optB88-vdW gives TiNbWAl [I4/mmm] (remark: doubtful: it includes the strain energy of another functional's geometry) an energy of mixing from Ti2WAl and Nb2WAl in the P4/mmm structure of -23.92 meV/atom.